| Compound | Case | Functional | Remark | Result |
|---|---|---|---|---|
| In diffusion along the Σ7 (21-30)[0001] symmetric tilt grain boundary in hcp Ru | - | r2SCAN | this method missed its lab check; may depend on the cell's width | activation energy including any defect formation (along [4-510]) 4.54 eV; activation energy in the easiest direction minus the bulk's -1.24 eV; activation energy in the easiest direction minus the bulk's, plus the segregation energy -3.05 eV |
| F diffusion along the coincidence interface of Cu(111) with bcc Ta(110) | matched at 14:10 surface cells, rotated by 10.2°, Ta strained by 3.1% and -2.7% | r2SCAN | this method missed its lab check; an idealized interface | activation energy including any defect formation (along [-101]) 1.33 eV; activation energy including any defect formation (along [1-21]) 1.33 eV; activation energy in the easiest direction minus the bulk's 0.23 eV; activation energy in the easiest direction minus the bulk's, plus the segregation energy -1.42 eV |
| F diffusion along the Σ5 (001) twist grain boundary in bcc Mo | - | PBEsol | the same calculation in r2SCAN missed its lab check | activation energy including any defect formation (along [310]) 0.63 eV; activation energy including any defect formation (along [-130]) 0.63 eV; activation energy in the easiest direction minus the bulk's -0.02 eV; activation energy in the easiest direction minus the bulk's, plus the segregation energy -2.30 eV |
| O diffusion along the coherent interface of Cu(111) with two sheets of h-BN | matched at 1:1 surface cells, rotated by 0°, BN strained by 0.7% and 0.7% | RPBE+D4 | the same calculation in r2SCAN missed its lab check; an idealized interface | activation energy including any defect formation (along [-101]) 0.65 eV; activation energy including any defect formation (along [1-21]) 0.65 eV; activation energy in the easiest direction minus the bulk's 0.07 eV; activation energy in the easiest direction minus the bulk's, plus the segregation energy -2.36 eV |
| N diffusion along the coincidence interface of Rh(111) with TiN(001) | 16:11 lattice match, 4.3° rotation, strains of 2.4% and -0.8% in TiN | PBEsol | the same calculation in r2SCAN missed its lab check; an idealized interface | activation energy including any defect formation (along [-101]) 1.25 eV; activation energy including any defect formation (along [1-21]) 1.25 eV; activation energy in the easiest direction minus the bulk's -0.15 eV; activation energy in the easiest direction minus the bulk's, plus the segregation energy -1.26 eV |
| diffusion of Si along the fcc Rh Σ5 (310)[001] symmetric tilt GB | - | r2SCAN | this method missed its lab check; may depend on the cell's width | activation energy including any defect formation (along [001]) 1.57 eV; activation energy including any defect formation (along [1-30]) 1.89 eV; activation energy in the easiest direction minus the bulk's -1.29 eV; activation energy in the easiest direction minus the bulk's, plus the segregation energy -1.96 eV |
| H diffusion along the coincidence interface of Cu(111) with Ru(0001) | matched at 13:12 surface cells, rotated by 16.1°, Ru strained by -2.7% and -2.7% | RPBE | the same calculation in r2SCAN missed its lab check; an idealized interface | activation energy including any defect formation (along [-101]) 0.30 eV; activation energy including any defect formation (along [1-21]) 0.30 eV; activation energy in the easiest direction minus the bulk's -0.01 eV; activation energy in the easiest direction minus the bulk's, plus the segregation energy -0.40 eV |
| Si diffusion along the Σ17 (530)[001] symmetric tilt grain boundary in bcc W | - | RPBE | the same calculation in r2SCAN missed its lab check | activation energy including any defect formation (along [001]) 1.95 eV; activation energy including any defect formation (along [3-50]) 2.99 eV |
| diffusion of W along the Mo(110)–TiN(111) coincidence boundary, TiN being Ti-terminated | 14:13 lattice match, 0.8° rotation, strains of 0.2% and -2.7% in TiN | r2SCAN | this method missed its lab check; an idealized interface | activation energy including any defect formation (along [-111]) 4.40 eV; activation energy including any defect formation (along [1-12]) 4.40 eV; activation energy in the easiest direction minus the bulk's -0.31 eV; activation energy in the easiest direction minus the bulk's, plus the segregation energy -0.31 eV |
| Ru diffusion along the coincidence interface of Rh(111) with Al-terminated α-Al2O3(0001) | matched at 3:1 surface cells, rotated by 30°, Al2O3 strained by -2.2% and -2.2% | r2SCAN | this method missed its lab check; an idealized interface; not relaxed in its magnetic state; the cell's two interfaces act on each other across the thin layer | activation energy including any defect formation (along [-101]) 3.14 eV; activation energy including any defect formation (along [1-21]) 3.14 eV; activation energy in the easiest direction minus the bulk's -0.78 eV; activation energy in the easiest direction minus the bulk's, plus the segregation energy -0.88 eV |
| In migration along the fcc Ir Σ11 (113)[1-10] symmetric tilt GB | - | r2SCAN | this method missed its lab check | activation energy including any defect formation (along [1-10]) 2.71 eV; activation energy including any defect formation (along [33-2]) 3.62 eV; activation energy in the easiest direction minus the bulk's -1.23 eV; activation energy in the easiest direction minus the bulk's, plus the segregation energy -1.69 eV |
| intergranular diffusion of O along the Σ9 (221)[1-10] symmetric tilt boundary in fcc Au | - | PBEsol | the same calculation in r2SCAN missed its lab check | activation energy including any defect formation (along [1-10]) 0.07 eV; activation energy including any defect formation (along [11-4]) 0.74 eV; activation energy in the easiest direction minus the bulk's -0.55 eV; activation energy in the easiest direction minus the bulk's, plus the segregation energy -1.11 eV |